DFT results

When LaNi2Zn10 in Fmmm is calculated with r2SCAN, the interband ε2 (3 eV) is 12 and the interband ε2 (5 eV) is 6.9.

When ScGeO in P4/nmm is calculated with r2SCAN, the interband ε2 (0.5 eV) is 12, the interband ε2 (0.75 eV) is 2.2, the interband ε2 (1 eV) is 0.78, the interband ε2 (1.25 eV) is 0.40, the interband ε2 (1.5 eV) is 3.2 and the interband ε2 (2 eV) is 16.